| crystal | symmetry | case | method | remark | result |
|---|---|---|---|---|---|
| tungsten sesquioxide (W2O3) | R-3c, #167 | (01-12) surface plane | r2SCAN | - | E_vac − E_F 3.62 eV |
| LiMoN2 | P63/mmc | - | r2SCAN | the magnetic order is undecided | maximum local magnetic moment 0.11 μB; saturation magnetization 0.08 T; magnitude of the spin polarisation of the Fermi-level density of states 30 %; lowest energy among non-FM spin configurations, referenced to FM 0.0 meV per magnetic atom |